{"compound": "Mn8Te3Se5", "space_group": "Cm", "method": "rVV10", "remark": "not the ground state", "bulk modulus [GPa]": 29}